DFT results

| formula | space group | case | method | remark | result |
|---|---|---|---|---|---|
| V_O near the a-HfO₂/a-Al₂O₃ interface | - | 0.1 Å into the amorphous Al2O3 from interface 1, total charge +1, reaction: H in the O vacancy → the vacancy + H on a nearby anion | DFT-HSE06 | one path at one site in one model; not checked against measurements | forward barrier height 2.07 eV; barrier height for the reverse reaction 0.13 eV; energy of the final state relative to the initial state 1.94 eV |
| cubic niobium metal | Im-3m, cubic | unsupported nanowire of diameter 0.57 nm with its axis along [111], made, 4 atoms per unit cell | DFT-r2SCAN | this method missed its lab check on elements' work functions; magnetic here, unlike the bulk, perhaps spuriously | Φ 3.72 eV |
| non-crystalline Al₂O₃ with 7.2 surface OH groups per square nanometer | - | dicarbonyl(methylcyclopentadienyl)(nitrosyl)molybdenum adsorbed, 1.11 nm² supercell, gas pressure 10 Pa | transition-state theory on rev-vdW-DF2//r2SCAN+rVV10 | not checked against measurements; one patch of a glass that a learned potential made; the slab has a lower form | log10 θ_mol,eq (fractional, non-reactive) at 250 °C -6.3 |
| tricarbonyl(1,3-cyclohexadiene)ruthenium adsorbed on bare W(110) | - | associative (non-dissociative) adsorption at 0.88 nm⁻² | vdW-DF2 | at best metastable, as a reacted form is lower in r2SCAN+rVV10 | shortest interfacial C-W bond, adsorbate C to substrate W 2.19 Å |
| NH₂ adsorbed on Ir(111) | - | in-plane cell area 1.03 nm² | rev-vdW-DF2 | lies above a mixture of thinner and denser layers in rev-vdW-DF2 | eΦ at an adsorbate coverage of 12.6 per nm² 3.73 eV; Δq_Bader per adsorbate (mean, negative for electron gain) at 12.6 nm⁻² -0.29 e; eΦ at an adsorbate coverage of 13.6 per nm² 3.68 eV; Δq_Bader per adsorbate (mean, negative for electron gain) at 13.6 nm⁻² -0.28 e |
| HfCl4 adsorbed on bare Co(0001) | - | coverage 1.19 per nm², intact | vdW-DF2 | - | shortest interfacial Hf-Co bond, adsorbate Hf to substrate Co 2.43 Å |
| surface reaction HCOOH(ad) → COOH(ad) + H(ad) on ethylbenzene-modified Ru(0001) (1.3 molecules nm⁻²) | - | 1.59 nm² cell, PhEt: ethylbenzene | harmonic transition-state theory on optB88-vdW//rev-vdW-DF2 | the same calculation in rev-vdW-DF2 missed its lab check on clean surfaces' barriers; any barrier to entering the layer is left out | log10 of the probability of reaction per impinging gas molecule at 300 °C, provided the layer does not block it -0.2 |
| monoclinic ZrO2 | P21/c | interstitial Zr, charge 0, atom: Zr with 7 O at 2.14 to 2.44 Å and 3 Zr at 2.61 to 2.86 Å, part of the defect | DFT-r2SCAN | - | ground-state Bader charge of Zr 1.55 e; change in Zr Bader charge relative to the perfect crystal -1.11 e |
| alpha-quartz silicon dioxide | - | complex formed by a F dopant on an O site and H in an interstitial position, charge 0, C1 symmetry, local vibrational mode: the 2nd highest of 4, a bend or wag of H across its bond to Si, in a phonon gap | DFT-r2SCAN | - | kinetic energy distribution (KED) fraction for the H atom in the defect 0.81; squared amplitude of the normalized mass-weighted eigenvector on a Si atom 1.44 Å from the defect H 0.08; angle of the mode eigenvector to the crystallographic c axis at the defect's hydrogen atom 35 ° |
| substitutional N on the O site in amorphous In-Ga-O (In:Ga = 1:5) | - | O site, d(Ga–O) = 1.85, 1.86 Å and d(In–O) = 2.18 Å in the defect-free cell | HSE06 (relaxed in HSE06) | a learned potential made the glass; not checked against measurements, and a related check on crystals missed; one site in one model | correlation energy U 0.04 eV |
| amorphous InGaZnO4 of low density (5.24 g/cm³) | - | Zn atom (with a share of the trapped electrons; neighbours O at 2.01, 2.02 and 2.03 Å; nearest metal Zn at 2.56 Å; 1.86 Å from the defect) at an O vacancy holding one H (charge -1; as H on metal; the missing O was bonded to 1 In and 2 Zn; nearest metals In at 1.7 Å, Zn at 1.8 Å, Zn at 1.9 Å, Zn at 2.5 Å and Zn at 3.2 Å) | r2SCAN ΔSCF | not checked against measurements; a learned potential made the glass; metals trap two of the electrons, and in HSE06 such forms are almost never as stable as charge +1; without the cell's charged background, about 0.2 eV higher per unit of positive charge | zinc 2p core-level binding energy minus its mean value in the film without defects 0.14 eV |
| Pca2₁ HfO₂ with 3.12% Ba on cation sites, compensated by vacancies on 1.56% of O sites | - | (001) film, +1% epitaxial strain, one Hf₃₁BaO₆₃ SQS supercell | r2SCAN+rVV10 | - | ECN(Ba) 7.0; mean Ba bond length 2.600 Å; ECN(Hf) 6.6; mean Hf bond length 2.135 Å; ECN(O) 3.3; mean O bond length 2.135 Å |
| the gas-phase dissociative ionization e⁻ + Si(GeH3)(OMe)3 → Si(OMe)3 + GeH3⁺ + 2 e⁻ | - | - | ωB97M-V//ωB97X-D3(BJ) | not checked against measurements | thermodynamic threshold energy at 0 K 11.23 eV |
| O_ad on free-standing ML GaSe | - | - | DFT-HSE06 | the same atoms are lower as another defect; such values missed their lab check | (0/−) charge transition level above the VBM 3.11 eV; (0/−) charge transition level below the CBM -0.26 eV; position of the 0/-1 defect transition level relative to E_vac -3.21 eV; (−/2−) charge transition level above the VBM 3.19 eV; (−/2−) charge transition level below the CBM -0.34 eV; position of the -1/-2 defect transition level relative to E_vac -3.12 eV |
| one Na atom on free-standing monolayer h-BN with a six-atom hole (one ring) | - | where it lands, in a periodic sheet of 66 atoms | HSE06+rVV10 on r2SCAN+rVV10 geometries | - | top filled electronic level, measured from the vacuum level on the side where the atom sits -4.72 eV; lowest unoccupied level relative to vacuum on the atom side -2.59 eV |
| gaseous NF3 | - | name: nitrogen trifluoride | binary-encounter-Bethe (BEB) theory on Hartree-Fock orbitals with an ωB97M-V threshold | not checked against measurements | electron-impact TICS at 15 eV 0.0528 Å²; electron-impact TICS at 20 eV 0.292 Å²; electron-impact TICS at 30 eV 1.46 Å²; electron-impact TICS at 50 eV 3.09 Å²; electron-impact TICS at 70 eV 3.89 Å²; electron-impact TICS at 100 eV 4.35 Å² |